With SOGGA, we obtain for the (110) surface of ScPtNiSn (space group F-43m) (4.5 Å film) a density of states within about 0.2 eV of the Fermi level of 0.745 states/eV per atom.

With rVV10, we obtain for Ta₂Te₃ (space group P2₁/m, No. 11) a density of states within about 0.2 eV of the Fermi level of 0.387 states/eV per atom, a shear modulus (Hill average) of 22.47 GPa, a Young's modulus (Hill average) of 56.60 GPa and a Poisson's ratio (Hill average) of 0.259.

With PBEsol, we obtain for Al₂Au₂Zn (space group Pmmn, No. 59) a density of states within about 0.2 eV of the Fermi level of 0.233 states/eV per atom.

With r2SCAN, we obtain for the (10-11) surface of RuCo6 (space group R-3) (8.3 Å film) a density of states within about 0.2 eV of the Fermi level of 0.816 states/eV per atom, a spin polarisation near the Fermi level of -67.02 % and a largest spin moment on one atom of 2.187 μB.

Calculations on the (100) facet of InTa₄ (space group C2/m, No. 12) (13.5-Å-thick slab) with r2SCAN yield a density of states within about 0.2 eV of the Fermi level of 1.070 states/eV per atom.

Calculations on the (101) surface of CsCo2P2 (space group I4/mmm) (14.1 Å film) with optPBE-vdW yield a density of states within about 0.2 eV of the Fermi level of 0.425 states/eV per atom, a spin polarisation near the Fermi level of -5.21 % and a largest spin moment on one atom of 0.547 μB.

With PBEsol, we obtain for the (010) facet of Co₃Fe₂Mn (space group Cmmm, No. 65) (6.0-Å-thick slab) a density of states within about 0.2 eV of the Fermi level of 1.124 states/eV per atom, a spin polarisation near the Fermi level of -21.84 % and a largest spin moment on one atom of 2.780 μB.

Calculations on Au₂MgSc₃ (space group P4/mmm, No. 123) with PBEsol yield a density of states within about 0.2 eV of the Fermi level of 0.966 states/eV per atom, a shear modulus (Hill average) of 33.98 GPa, a Young's modulus (Hill average) of 88.76 GPa, an elastic constant C11 of 119.1 GPa, an elastic constant C12 of 72.96 GPa and an elastic constant C13 of 63.88 GPa.

Calculations on the (0001) facet of BLa₂Pd₆ (space group P-3m1, No. 164) (15.9-Å-thick slab) with PBEsol yield a density of states within about 0.2 eV of the Fermi level of 0.327 states/eV per atom.

Calculations on the (11-20) facet of Al₃NbTi₂ (space group P-3m1, No. 164) (9.0-Å-thick slab) with optB88-vdW yield a density of states within about 0.2 eV of the Fermi level of 0.878 states/eV per atom.

Calculations on the (100) facet of AgMgSn₂Sr (space group I-4m2, No. 119) (9.2-Å-thick slab) with PBEsol (remark: doubtful) yield a density of states within about 0.2 eV of the Fermi level of 0.388 states/eV per atom.

Calculations on the (11-20) facet of Cu₂Ni₃Ru (space group P3m1, No. 156) (5.1-Å-thick slab) with HISS yield a density of states within about 0.2 eV of the Fermi level of 0.237 states/eV per atom, a spin polarisation near the Fermi level of -5.85 % and a largest spin moment on one atom of 2.083 μB.

Calculations on the (100) facet of Cu₈Si (space group I4/mmm, No. 139) (7.5-Å-thick slab) with HSE06 yield a density of states within about 0.2 eV of the Fermi level of 0.258 states/eV per atom.

Calculations on the (0001) surface of HgBi2 (space group P-3m1) (10.7 Å film) with LDA yield a density of states within about 0.2 eV of the Fermi level of 0.916 states/eV per atom.

With r2SCAN+SOC, we obtain for the (110) facet of Mo₃Ta (space group Fm-3m, No. 225) (13.4-Å-thick slab) (remark: doubtful) a density of states within about 0.2 eV of the Fermi level of 0.621 states/eV per atom.

Calculations on AlCoCu₅ (space group I4mm, No. 107) with PBEsol yield a density of states within about 0.2 eV of the Fermi level of 0.587 states/eV per atom, a spin polarisation near the Fermi level of -47.68 % and a largest spin moment on one atom of 1.604 μB.

With r2SCAN+SOC, we obtain for the (001) facet of GeLaRh (space group C2/m, No. 12) (10.4-Å-thick slab) a density of states within about 0.2 eV of the Fermi level of 0.529 states/eV per atom.

With LDA, we obtain for the (110) facet of In₂Ir (space group Fm-3m, No. 225) (6.7-Å-thick slab) (remark: doubtful) a density of states within about 0.2 eV of the Fermi level of 0.500 states/eV per atom.

With r2SCAN, we obtain for the (10-10) facet of Co₃FeNi₈ (space group P-31m, No. 162) (7.4-Å-thick slab) a density of states within about 0.2 eV of the Fermi level of 0.952 states/eV per atom, a spin polarisation near the Fermi level of -65.75 % and a largest spin moment on one atom of 3.048 μB.

Calculations on ScAuZnIn (space group F-43m) with r2SCAN+SOC (remark: doubtful) yield a density of states within about 0.2 eV of the Fermi level of 0.329 states/eV per atom and a mean Fermi velocity of 7.631 10⁵ m/s.

With rev-vdW-DF2, we obtain for the (110) surface of TaPd2Cu (space group P4/mmm) (8.0 Å film) (remark: doubtful) a density of states within about 0.2 eV of the Fermi level of 0.765 states/eV per atom.

With optB86b-vdW, we obtain for the (100) facet of CaGe₂NiRu (space group I-4m2, No. 119) (8.0-Å-thick slab) a density of states within about 0.2 eV of the Fermi level of 0.518 states/eV per atom.

With HSE06, we obtain for the (001) surface of NbNi2 (space group Cmcm) (11.0 Å film) a density of states within about 0.2 eV of the Fermi level of 0.435 states/eV per atom.

With r2SCAN, we obtain for the (10-11) facet of Au₃Ba₂ (space group R-3m, No. 166) (12.2-Å-thick slab) a density of states within about 0.2 eV of the Fermi level of 0.605 states/eV per atom.